Simulation summary

compound	system	theory	remark	result
regular Si-Si bond plus O near the SiO₂-on-Si(001) interface	0.2 Å into the amorphous SiO2 from interface 2	HSE06	one site in one model; not checked against measurements	reaction energy ΔE for passivation with a reservoir of O₂ molecules (Fermi level in the middle of the silicon band gap, negative when exothermic) -4.05 eV; passivation reaction energy (negative if exothermic) from H₂O, releasing H₂, Fermi level at mid-gap of Si -1.43 eV
Si_2Ge≡Ge• dangling bond with added O, near the SiO₂/relaxed Si₀.₅Ge₀.₅(001) interface	0.9 Å into the Si0.5Ge0.5 from interface 1	HISS	one site in one model; the site was built around H, so may be tight; a lower structure may be missing; the passivant also bonds to other atoms; its rebonding leaves an atom further out short of a bond; not checked against measurements	reaction energy ΔE of passivation by atom exchange with O₂ molecules, for a Fermi level in the middle of the Si₀.₅Ge₀.₅ band gap (ΔE < 0 if exothermic) -3.60 eV; passivation reaction energy (negative if exothermic) from H2O, releasing H2 (Fermi level at mid-gap of Si0.5Ge0.5) -0.84 eV
Si dangling bond with N_3 back-bonding and an added O, near the Si₃N₄/Al₀.₂₅Ga₀.₇₅N interface on the polar faces	1.0 Å into the amorphous Si3N4 from interface 2, the N face, (000-1), of Al0.25Ga0.75N against Si3N4	HSE06	one site in one model; the site was built around H, so may be tight; a lower structure may be missing; the passivant also bonds to other atoms; its rebonding leaves an atom further out short of a bond; not checked against measurements	reaction energy ΔE of passivation by atom exchange with O₂ molecules, for a Fermi level in the middle of the Al₀.₂₅Ga₀.₇₅N band gap (ΔE < 0 if exothermic) -2.59 eV; passivation reaction energy (negative if exothermic) from H2O, releasing H2 (Fermi level at mid-gap of Al0.25Ga0.75N) 0.03 eV